DFT results

## rhombohedral B$_{2}$MgO$_{6}$Ti [R-3], Ag dopant on a Mg site, 1-in-4 replacement
AM05 results
remark: doubtful: it includes the strain energy of another functional's geometry
substitution energy E$_{sub}$: 6.5 eV

## trigonal ordered Sn$_{0.25}$Si$_{0.75}$ [P3m1], (11-20) face, hydrogen-terminated film, 8.0 Å thick
r2SCAN results
excess energy per unit surface area vs. the bulk and free H$_{2}$ molecules: 0.101 J/m^2

## ScSbSeTe2 [R3m], Cl substituting for Te (next to 3 Sc), 12.5% Cl
LDA results
density of states within about 0.4 eV of the Fermi energy: 0.281 states/eV per atom

## Si6GeC5 [P31m], neutral Si-on-C antisite (site 1 of 2), 36-atom cell, from the pure elements
PBE results
defect formation energy: 3.1 eV

## hexagonal InSnSr [P6$_{3}$/mmc]
r2SCAN results
formation energy: -0.6 eV atom⁻¹

## rhombohedral ordered Ga$_{0.5}$Al$_{0.5}$P [R3m]
PBE results
unit-cell edge length a: 3.895 Å
c-axis length: 19.08 Å
crystallographic density D$_{x}$: 3.154 g/cc
average nearest-neighbor distance ⟨d$_{NN}$⟩: 2.383 Å
avg. distance from Ga to its 4 NNs: 2.388 Å

## defect chalcopyrite cadmium aluminum sulfide, Si dopant on an Al site (site 1 of 2), 10% Si doping
PBEsol results
unit-cell edge length a: 5.647 Å
c-axis length: 9.838 Å
⟨d⟩ from the doped site to its 4 NNs: 2.148 Å
relative change in mean atomic volume: 1.390 %

## tuite (Ca$_{3}$O$_{8}$P$_{2}$)
PBEsol results
unit-cell edge length a: 5.236 Å
c-axis length: 18.58 Å
experimental value: a = 5.258, c = 18.705 Å (γ (tuite structure), synthetic, made at 14 GPa, powder X-ray diffraction)

## tetragonal ordered Ge$_{0.5}$Si$_{0.5}$O$_{2}$ [P-42$_{1}$m]
LDA results
theoretical energy gap: 2.8 eV

## hexagonal ordered W$_{0.5}$Mo$_{0.5}$S$_{2}$ [P-6m2]
PBE+D3(BJ) results
unit-cell edge length a: 3.152 Å
c-axis length: 12.12 Å
crystallographic density D$_{x}$: 6.500 g/cc
average nearest-neighbor distance ⟨d$_{NN}$⟩: 2.404 Å
avg. distance from W to its 6 NNs: 2.407 Å

## zinc-blende ZnS [F-43m], (110) face, d$_{slab}$ = 15.2 Å
r²SCAN+D3(BJ) results
remark: doubtful: it includes the strain energy of another functional's geometry
surface energy γ: 0.7 J/m^2

## tetragonal tin(IV) oxide [I4/m], (100) face, d$_{slab}$ = 10.8 Å
SevenNet-l3i5 (machine-learned potential) results
surface energy γ: 0.7 J/m^2

## orthorhombic MoS$_{8}$VW$_{2}$ [Pmm2], Al dopant on a W site (site 2 of 2), 1-in-4 replacement
LDA results
remark: doubtful: it includes the strain energy of another functional's geometry
substitution energy E$_{sub}$: 2.5 eV

## monoclinic NbO$_{7}$ScY$_{2}$ [Cm], (010) face, d$_{slab}$ = 14.4 Å
PBE results
EA: 1.8 eV

## monoclinic Cu$_{3}$In$_{2}$O$_{6}$Sc [C2/m]
PBEsol results
highest Γ-point phonon frequency of the simulation cell: 664.7 cm-1
mixing energy relative to ScCuO$_{2}$ and InCuO$_{2}$ in the R-3m structure: 22.29 meV/atom

## Pt$_{4}$S$_{3}$SeTe$_{4}$, two-dimensional (2D) nanosheet
PBEsol results
electron effective mass: 1.12 m_0

## GeHSn, two-dimensional (2D) nanosheet
LDA results
density of states within about 0.2 eV of the Fermi energy: 0.054 states/eV per atom

## trigonal Al$_{3}$AsBiSb [P3m1], (11-20) face, d$_{slab}$ = 6.4 Å
LDA results
remark: doubtful: it includes the strain energy of another functional's geometry
surface energy γ: 0.7 J/m^2

## Mo2WO9 [Cmmm]
PET-OMAD-S (machine-learned potential) results
bulk modulus: 169 GPa

## tetragonal ordered Hf$_{0.75}$Zr$_{0.25}$O$_{2}$ [P-42m]
PBEsol results
average electronic part of the relative permittivity: 5.251
polarization-averaged long-wavelength refractive index: 2.292
optical birefringence (extraordinary minus ordinary): -0.110

## BeZnO2 [P3m1], (11-20) surface, 8.9 Å film
rSCAN results
remark: doubtful: it includes the strain energy of another functional's geometry
surface energy γ: 0.7 J/m^2

## HfNF [F-43m], (110) surface, 16.3 Å film
PBEsol results
IP: 5.0 eV

## elemental silicon, thin (001)-oriented layer, approximately 10 Å thick, with Ge on the outermost Si sites
PBEsol results
remark: doubtful
density of states within about 0.2 eV of the Fermi energy: 0.405 states/eV per atom

## HfZr3Ge2Si6 [C2]
PBE results
remark: doubtful: it includes the strain energy of another functional's geometry
mixing energy relative to Hf$_{2}$GeSi$_{3}$ and Zr$_{2}$GeSi$_{3}$ in the C2 structure: -0.095 meV/atom